Calculated properties

## hydroxylated hexagonal La2O3(0001), with 10.0 OH per nm², C atom (bonded to O and 2 C) of intact adsorbed hexafluoroacetylacetone (enol), coverage 0.83 per nm²
PBEsol ΔSCF on r²SCAN+rVV10 geometries results
remark: its lab check passed, but had no case like this; one of several forms of this termination; the surface is metastable, as it has a lower form; a bond of the surface opens; a little less sure, as it converged slowly
core-level C 1s binding energy (from the vacuum level of the adsorbate-free surface, calibrated to one measured line): 290.28 eV

## the reaction Ru(chd)(CO)3* + O* → Ru(CO)3* + cyclo[CH(O)CH2CH2CHCHCH]* on Ru(10-15) precovered with 5.9 O per nm², 1.69 nm² cell, chd: 1,3-cyclohexadiene
optB88-vdW//rev-vdW-DF2 results
remark: the same calculation in rev-vdW-DF2 missed its lab check on clean surfaces' barriers; the barrier may be far too high, as the path may not begin at the reactant's lowest pose; the layer rearranges into a higher form than its reference, and a lower one may exist; the search may have missed a lower arrangement of the layer; the clean surface was searched harder than the layer; only an estimate, as no saddle converged; it binds differently on the clean surface; the clean surface's cell may differ in width; the clean surface's value is doubtful
energy of the transition state less that on the clean surface, both relative to the gas: 1.70 eV